Compound  Case  Theory  Remark  Isotropic component of the ⁹¹Zr hyperfine tensor [MHz]
baddeleyite (zirconia)  pair made of a substitutional La impurity at the Zr site and a substitutional Al impurity at the Zr site (LaZr–AlZr), charge -1, spin 1/2, about C1 symmetry, nucleus: Zr with 7 O at 2.03 to 2.36 Å, 2.15 Å from the atom with the most spin  PBEsol on HSE06 geometries  this charge is never the stable one; the isotropic part is numerically unsure by about 3 MHz; the isotropic part lacks core polarization  10.1